Crystal; Space group; Method; Magnetic moment per atom [μ_B/atom]
Sr2Pd3O8; R-3m; DFT-PBE; 0.0
Ba2CoNbO6; C2/c; r²SCAN+U; 0.0
RbBiSb; C2/m; r²SCAN+rVV10; 0.0
K2MoF6; I4/mmm; DFT-r2SCAN; 0.0